Simulation summary

RPBE + transition-state theory with r2SCAN vibrations predicts that the W adatom on Si/W-terminated C11b WSi2(110) (ideal cut) (remark: the same calculation in r2SCAN missed its lab check on pure metals' adatoms; its lowest form is W on Si's site plus Si adatom; this ideal face wouldn't be stable in equilibrium) has a decimal logarithm of the defect diffusivity in cm²/s for surface migration along [1̄10] at 300 °C of -21.9. r2SCAN + transition-state theory with r2SCAN vibrations predicts that the Si adatom on Ni/Si-terminated δ-Ni2Si(001) (bulk-truncated surface, most stable termination) (remark: this method missed its lab check on pure metals' adatoms; its lowest form is Ni vacancy plus Si adatom plus Ni adatom; this ideal face wouldn't be stable in equilibrium) has a decimal logarithm of the defect diffusivity in cm²/s for surface migration along [010] at 300 °C of -7.9, a decimal logarithm of the thickness-weighted surface mass diffusivity δD in cm³/s at 100 °C, [010] direction, in the stoichiometric crystal of -29.6, a decimal logarithm of the thickness-weighted surface mass diffusivity δD in cm³/s at 300 °C, [010] direction, in the stoichiometric crystal of -22.8 and a decimal logarithm of the thickness-weighted surface mass diffusivity δD in cm³/s at 400 °C, [010] direction, in the stoichiometric crystal of -20.9. RPBE + transition-state theory with r2SCAN vibrations predicts that an adsorbed La atom on Si-terminated LaSi₂(101) (ThSi₂ type) (surface atoms displaced to the lowest-energy structure found in the as-cut cell) (remark: the same calculation in r2SCAN missed its lab check on pure metals' adatoms; its lowest form is La on Si's site plus Si adatom; a lower path may exist; this form of the face wouldn't be stable in equilibrium) has a lg D_defect (D in cm²/s, 300 °C, ⊥ [010]) of -10.5, a log10 of the surface mass-transport diffusivity δD (cm³/s) at 100 °C across [010], stoichiometric crystal of -39.0, a log10 of the surface mass-transport diffusivity δD (cm³/s) at 300 °C across [010], stoichiometric crystal of -28.7 and a log10 of the surface mass-transport diffusivity δD (cm³/s) at 400 °C across [010], stoichiometric crystal of -25.9. PBEsol + transition-state theory with r2SCAN vibrations predicts that Ir vacancy in Al3Ir (P63/mmc) (remark: the same calculation in r2SCAN missed its lab check on diffusion in compounds; a lower path may exist; may depend on the cell's size; may not be converged with the cell's size; the crystal distorts easily, so it may depend on the cell) has a log10 of the defect diffusion coefficient along the c axis in cm²/s at 300 °C of -26.2.